Task: estimate the MACE-MPA-0 (machine-learned potential) result for Ti2TaAlC2 [P3m1].
Answer: bulk modulus 172 GPa